r2SCAN+U+rVV10 predicts that Rb2MnBr5 (I4mm) has an electron mass (in the ab plane) of 1.8 m_e and an electron mass (along c) of 30 m_e.